DFT results

| Compound | Symmetry | Case | Theory | Remark | Result |
|---|---|---|---|---|---|
| (100) Ca3Pt2Au surface | Cmmm, orthorhombic | 9.8 Å thin film | optPBE-vdW | - | DOS within ~0.2 eV of E_F 0.320 states/eV per atom |
| In2AlTeSe2 | Cm, monoclinic | - | r2SCAN+D3(BJ) | - | formation energy -0.60 eV/atom |
| Y3Ga2SnGe | Cm | - | WC | - | formation energy -0.78 eV/atom |
| Bi2Sb4Se3Te6 | Cm, monoclinic | two-dimensional (2D) nanosheet, 1L | r2SCAN+D3(BJ) | - | calculated VBM–CBM gap 0.90 eV |
| Eu2H3Cl | P-3m1, trigonal | neutral missing Cl atom (V_Cl), 24-atom simulation cell | r2SCAN | doubtful | total magnetization of the cell 56.88 μ_B; maximum local spin moment 6.753 μ_B |
| 4H-zinc sulphide | - | Br replacing S (Br_S) (site 1 of 2), 1/16 substitution | r2SCAN+D3(BJ)-ATM+SOC | doubtful: this method may have relaxed the cell to another structure than the given one | substitution energy 2.41 eV |
| D03 Fe3Ga | - | Ni replacing Ga (Ni_Ga), x_Ni = 25% | HSEsol | - | DOS within ~0.4 eV of E_F 0.352 states/eV per atom; DOS spin polarization near E_F -35.34 %; total magnetization of the cell 35.93 μ_B; maximum local spin moment 3.168 μ_B |
| Co3Zn | P-6m2 | (11-20) surface, 6.3 Å film | HSE12s | - | calculated VBM–CBM gap 0.00 eV |
| (010) Ag2CdGeSe3Te surface | Cm, monoclinic | 8.4 Å thin film | HISS | - | calculated VBM–CBM gap 2.18 eV |
| Mg3SnSTe3 | Cm | - | PET-MAD-S 1.6 (machine-learned potential) | - | polycrystalline shear modulus in the Voigt-Reuss-Hill approximation 23.54 GPa; Hill-averaged Young's modulus 59.34 GPa; highest Γ-point phonon frequency of the simulation cell 257.4 cm^-1; ν_H 0.260; polycrystalline longitudinal sound velocity 3.859 km s⁻¹; S-wave velocity of the polycrystalline material 2.197 km s⁻¹ |
| Ge2Si3 | I41, tetragonal | Ga replacing Si (Ga_Si) (next to 1 Ge and 3 Si), 1/24 substitution | r2SCAN | doubtful | substitution energy 0.48 eV |
| β-niobium subcarbide | - | Pb replacing Nb (Pb_Nb), 1/18 substitution | LDA | doubtful: it includes the strain energy of another functional's geometry | substitution energy 4.30 eV |